Compound & Space group & Method & Alloy formation enthalpy from the I$\bar{4}$2d parent compounds Zr$_{2}$FePtSb$_{2}$ and Zr$_{2}$FePtAs$_{2}$ [meV/atom] \\
\hline
Zr2FePtSbAs & Cc & r2SCAN & 20.40 \\